Simulation summary

1. otherwise hydrogen-terminated Ge(111) surface, reaction I* + H* → HI(g) (recombinative desorption) at two neighbouring top atoms (Ge-I and Sn-H), slab model with a 1.25 nm² lateral cell: HSE06-D3(BJ)//r²SCAN+rVV10 (remark: not checked against measurements) reaction energy (to the separated products) 2.45 eV
2. N2H4* dissociation to NH2NH* + H* on CO/Ir(111) with 7.8 CO species/nm², slab area 1.03 × 10⁻¹⁴ cm² per cell: RPBE//rev-vdW-DF2 (remark: not checked against measurements; the layer rearranges into a higher form than its reference, and a lower one may exist) reaction energy (each species adsorbed separately) -0.01 eV
3. GeS2 (amorphous), reaction S-S + CH3OH → S-OCH3 + H-S of one molecule with one S-S bond, bond length 2.05 Å at one typical site, S under attack bonded to 1 S and 1 Ge, leaving S to 1 S and 1 Ge, inclined 93° to the bond: PBE0-D3(BJ) on r²SCAN+rVV10 geometries (remark: the same calculation in r2SCAN+rVV10 missed its lab check on reaction energies; a learned potential made the glass) reaction energy (from the free gas and the empty glass, negative if favourable) 0.83 eV
4. CH3OH* → CH3O* + H* on Ru(10-15) precovered with 8.9 O/nm², slab area 1.35 × 10⁻¹⁴ cm² per cell: r²SCAN+rVV10//rev-vdW-DF2 (remark: not checked against measurements; the layer rearranges into a higher form than its reference, and a lower one may exist; the search may have missed a lower arrangement of the layer) reaction energy (each species adsorbed separately) 0.31 eV
5. SiHN(CH3)2* → N(CH3)2* + SiH* on Si/Ti-terminated Ti5Si3(0001): optB88-vdW//rev-vdW-DF2 (remark: not checked against measurements; the program warned about an electronic state) reaction energy (each species adsorbed separately) 0.04 eV
6. the reaction CHCNH* → CHCN* + H* on Al/Cu-terminated η2-CuAl(001) (axes b < c < a): RPBE//rev-vdW-DF2 (remark: not checked against measurements) reaction energy (each species adsorbed separately) -0.33 eV
7. decomposition of adsorbed Ni(CH3CH(CH3)NCHCHNC(CH3)CH3) to an adsorbed Ni atom and adsorbed CH3CH(CH3)NCHCHNC(CH3)CH3 on the Al-terminated (10-11) surface of Ni2Al3: optB88-vdW//rev-vdW-DF2 (remark: this method puts whole depositions too far uphill) reaction energy (each species adsorbed separately) -0.53 eV
8. H-Si(110) surface with each top Si atom singly terminated, etch step (*Si)(*SiH)2SiH + H2O2(g) → (*SiH)2SiH(OH) + *Si(OH) (H2O2 breaking the Si-Si back bond), simulation box with 1.25 nm² in-plane area: rev-vdW-DF2//r²SCAN+rVV10 (remark: not checked against measurements) reaction energy (from the separated reactants to the product) -4.16 eV
9. hydroxylated α-cristobalite SiO2(101) with 4.9 single silanols per nm², etch step (*O)2(*S)SiF + HF(g) + NH3(g) → (*O)(*S)SiF2 + *OH + NH3(g) (HF breaking the Si-O back bond, with NH3 as the proton's relay; S in place of one of the site's O neighbours), periodic surface cell, 1.63 nm² in area: ωB97M-V//r²SCAN+rVV10 (remark: not checked against measurements) reaction energy (from the separated reactants to the separated products) 0.06 eV, reaction energy (from the separated reactants to the separated products, at the best site found) -0.29 eV
10. reaction Ti(CH3)(NH3)Cp2* → Ti(CH3)Cp2* + NH3* on N/Ti-terminated TiN(100): optB88-vdW//rev-vdW-DF2 (remark: this method puts whole depositions too far uphill) reaction energy (each species adsorbed separately) -0.96 eV
11. CF3C(O)CCOH(a) → CF3C(O)CCO(a) + H(a) on the Rh(100) facet: RPBE//rev-vdW-DF2 (remark: not checked against measurements) reaction energy (each species adsorbed separately) 0.08 eV
12. reaction Mo((CH3)3CN)2(N(CH3)2)2* → Mo((CH3)3CN)2(N(CH3)2)* + N(CH3)2* on Si-terminated Mo3Si(110): r²SCAN+rVV10//rev-vdW-DF2 (remark: this method puts whole depositions too far uphill) reaction energy (each species adsorbed separately) -0.68 eV
13. m-HfO2(-111) surface with mixed hydroxylation, 2.3 bridging and 2.3 terminal OH per nm², reaction O-H* + VCl4 → O-VCl3* + HCl (first ligand exchange), slab model with a 1.31 nm² lateral cell: rev-vdW-DF2//r²SCAN+rVV10 (remark: not checked against measurements) reaction energy (from the separated reactants to the separated products, at the best site found) -1.66 eV
14. the reaction Zn(C2H5)F* → ZnF* + C2H5* on Pt(111): optB88-vdW//rev-vdW-DF2 (remark: this method puts whole depositions too far uphill) reaction energy (each species adsorbed separately) -1.14 eV
15. surface reaction Ti(CH3)Cl2(ads) → Ti(CH3)Cl(ads) + Cl(ads) on C49-TiSi2(021) with Si termination (lattice parameters a < c < b): rev-vdW-DF2 (remark: this method puts whole depositions too far uphill; the surface itself rearranges) reaction energy (each species adsorbed separately) -0.26 eV
16. MoOBr2(ads) → MoOBr(ads) + Br(ads) on Si-terminated Mo5Si3(110): RPBE//rev-vdW-DF2 (remark: this method puts whole depositions too far uphill) reaction energy (each species adsorbed separately) -0.16 eV
17. splitting of surface-bound SiBr3N(CH3)2 into surface-bound N(CH3)2 and SiBr3 on the Si-terminated (210) face of HfSi (b shortest, a longest): r²SCAN+rVV10//rev-vdW-DF2 (remark: not checked against measurements) reaction energy (each species adsorbed separately) -1.30 eV
18. the reaction Zr(MeCp)(CH3)* → Zr(CH3)* + (MeCp)* on Al-terminated D023-ZrAl3(110): r²SCAN+rVV10//rev-vdW-DF2 (remark: this method puts whole depositions too far uphill) reaction energy (each species adsorbed separately) 1.62 eV
19. the reaction SiHCl3* → SiHCl2* + Cl* on Ni/Si-terminated NiSi(111) precovered with 1.9 (EtCp) per nm², 1.54 nm² cell: rev-vdW-DF2 (remark: not checked against measurements) reaction energy (each species adsorbed separately) -1.49 eV
20. reaction Hf(NH2)CpCl* → Hf(NH2)Cl* + (Cp)* on Hf/N-terminated HfN(100): rev-vdW-DF2 (remark: this method puts whole depositions too far uphill) reaction energy (each species adsorbed separately) 0.40 eV
21. HCHO* dissociation to HCO* + H* on N(CH3)2/Mo(110) with 4.5 N(CH3)2 species/nm², slab area 1.12 × 10⁻¹⁴ cm² per cell: rev-vdW-DF2 (remark: not checked against measurements; the layer rearranges into a higher form than its reference, and a lower one may exist) reaction energy (each species adsorbed separately) -0.53 eV
22. decomposition of adsorbed CH3N(CH)NH2 to adsorbed CH3NCH and adsorbed NH2 on the W(110) surface: RPBE//rev-vdW-DF2 (remark: not checked against measurements) reaction energy (each species adsorbed separately) -2.41 eV
23. reaction iPr-dad* → CH3CH(CH2)NCHCHNCH(CH3)CH3* + H* on Al-terminated NiAl(100), iPr-dad: 1,4-diisopropyl-1,4-diazabutadiene: RPBE//rev-vdW-DF2 (remark: not checked against measurements) reaction energy (each species adsorbed separately) -0.53 eV
24. clean Ta-terminated θ-TaN(0001), etch step O2(g) → 2 O (each on 3 Ta) (O2 breaking its O-O bond), periodic surface cell, 0.89 nm² in area: r²SCAN+rVV10 (remark: not checked against measurements; its electronic state is in doubt; the surface is metastable, as it has a lower form) reaction energy (from the separated reactants to the product) -11.58 eV
25. Hf2Si2O5N2 (amorphous), reaction Si-N + HCl → Si-Cl + H-N of one molecule with one Si-N bond, at one 1.78 Å bond picked for a low product and as typical, with the attacked Si bonded to 3 O and 1 N, and the leaving N to 3 Si at angles of 116° and 120° to the bond: PBE0-D3(BJ) on r²SCAN+rVV10 geometries (remark: the same calculation in r2SCAN+rVV10 missed its lab check on reaction energies; a learned potential made the glass; the search is unsure in glasses with a metal; the molecule falls apart with no barrier) reaction energy (from the free gas and the empty glass, negative if favourable) -1.29 eV
26. reaction Al(CH3CH(CH2)CH3)* → Al* + CH3CH(CH2)CH3* on Al/Ru-terminated RuAl(110): r²SCAN+rVV10//rev-vdW-DF2 (remark: this method puts whole depositions too far uphill; the slab's lower magnetic state isn't used) reaction energy (each species adsorbed separately) 0.02 eV
27. reaction SiH2Cl2* → SiH2Cl* + Cl* on Si-terminated NiSi2(111) precovered with 5.2 CH2CHCH2 per nm², slab area 1.15 × 10⁻¹⁴ cm² per cell: RPBE//rev-vdW-DF2 (remark: not checked against measurements; the surface itself rearranges; the layer has a lower arrangement that the search missed; the search may have missed a lower arrangement of the layer) reaction energy (each species adsorbed separately) 0.74 eV
28. reaction CH3CCH2* → CH3C* + CH2* on Al/Cu-terminated θ-CuAl2(101): optB88-vdW//rev-vdW-DF2 (remark: not checked against measurements) reaction energy (each species adsorbed separately) 0.96 eV
29. clean AlN(10-10) surface, etch step *AlBr + HBr(g) → *AlBr-Br + H (on 1 N), where Br is shared with Al (HBr splitting its H-Br bond; once the site has reacted with 1 HBr), simulation box with 0.93 nm² in-plane area: r²SCAN+rVV10 (remark: not checked against measurements; other bonds change too; the product isn't quite the equation's) reaction energy (from the separated reactants to the product) -3.08 eV
30. Ge(100)-(2×1), with one H on each dimer atom, etch step (*Ge)2GeCl2 → the surface without it + GeCl2(g) (GeCl2 leaving; once the site has reacted with 1 HCl), 1.28 nm² cell: RPBE//r²SCAN+rVV10 (remark: r2SCAN+rVV10 missed its lab check on desorption) reaction energy (to the separated products) 0.84 eV, desorption energy of the gaseous product -0.27 eV
31. fluorinated β-Ga2O3(010), with 11.6 F per nm², ligand transfer F* + TiCl4 → Cl* + TiFCl3, which hands Cl to a top Ga atom (originally bonded to 3 F and 2 O; already with 2 Cl in place of as many F), 1.37 nm² cell: RPBE//r²SCAN+rVV10 (remark: not checked against measurements; the ligand ends on another atom; the surface is metastable, as it has a lower form) reaction energy (from the separated reactants to the separated products) -0.45 eV
32. bond cleavage in adsorbed Si3H8 yielding SiH3SiHSiH3* + H* on the Mo/Si termination of tetragonal MoSi2(110): optB88-vdW//rev-vdW-DF2 (remark: not checked against measurements; an adsorbate has partly split) reaction energy (each species adsorbed separately) -0.14 eV